Calculated properties

Crystal & System & Functional & Remark & Result \\
\hline
bare Mo(110) surface & reaction Mo(CO)6 → Mo(CO)5* + CO* at a full inhibitor layer of diethyl sulfide (bound by Et2S → C2H5S* + C2H5*; 2.6 per nm²), lateral cell area 1.54 nm², under 10 Pa of gas & transition-state theory on optB88-vdW//r2SCAN+rVV10 & not checked against measurements; from a constrained structure, not a true saddle; other bonds change too; the inhibitors move aside, over an unknown barrier; the top may be a constrained point on the way into the layer; with estimated vibrations & common logarithm of the net per-site reaction rate in s⁻¹ at 150 °C, competition from other reactions ignored -12.3; common logarithm of the net per-site reaction rate in s⁻¹ at 250 °C, competition from other reactions ignored -10.6; common logarithm of the net per-site reaction rate in s⁻¹ at 350 °C, competition from other reactions ignored -9.4 \\
bare W(110) surface & H2O adsorbed on a full inhibitor layer of CF3COOH (bound by CF3COOH → C2OF3* + O* + ½ H2; 3.4 per nm²), A = 1.48 nm² per cell & r2SCAN+rVV10 & - & change in surface dipole moment per simulation cell upon adsorption (positive when its positive end faces outward) 0.26 e Å; change in work function upon adsorption -0.31 eV; ZPVE contribution to the adsorption energy 0.10 eV; adsorption entropy from harmonic vibrational frequencies at 250 °C and 1 bar -145 J/(mol K) \\